Simulation summary

When a substitutional F impurity at the S site in ScPSe$_{3}$S (No. 2) is calculated with DFT-HSE06, the transition level ε(+/0) measured from the VBM is 0.75 eV, the transition level ε(+/0) measured down from the CBM is 1.25 eV, the transition level ε(0/-) measured from the VBM is 1.02 eV and the transition level ε(0/-) measured down from the CBM is 0.99 eV. When Pm on Li's site in Li6NBr3 (Ibca) (site 16f at 0.18 0.14 0.69) is calculated with r2SCAN with HSE06 band edges (remark: 4f levels left out), the transition level ε(2+/+) measured from the VBM is 2.25 eV, the transition level ε(2+/+) measured down from the CBM is 1.23 eV, the transition level ε(+/0) measured from the VBM is 3.07 eV, the transition level ε(+/0) measured down from the CBM is 0.42 eV, the transition level ε(0/-) measured from the VBM is 3.47 eV and the transition level ε(0/-) measured down from the CBM is 0.02 eV. We ran DFT-HSE06 on H in an interstitial position in SrCrO$_{4}$ (strontium chromium oxide) (No. 88) and found that its transition level ε(+/0) measured from the VBM is 2.22 eV and its transition level ε(+/0) measured down from the CBM is 1.63 eV. When a substitutional O impurity at the Br site in Ba$_{2}$AsSe$_{3}$Br (No. 62) is calculated with r2SCAN+rVV10 with HSE06 band edges (remark: further charges may be stable), the transition level ε(0/-) measured from the VBM is 0.47 eV and the transition level ε(0/-) measured down from the CBM is 2.12 eV.